Calculated properties

DFT (r2SCAN) predicts that Mg4Cu2Zn3 (C2/m) has a worst-axis ρ_0λ of 16.3 ×10⁻¹⁶ Ω m².
DFT (r2SCAN) gives Sr₃Ni₆As₄P₂ (Immm) a worst-axis ρ_0λ of 36.5 ×10⁻¹⁶ Ω m².
DFT (r2SCAN) predicts that FeCoNi2 (I4/mmm) has a worst-axis ρ_0λ of 9.23 ×10⁻¹⁶ Ω m² and a spin polarization of the current of 60 %.
DFT (r2SCAN) predicts that ZrRhIn₅ (P4/mmm) has a worst-axis ρ_0λ of 28.6 ×10⁻¹⁶ Ω m².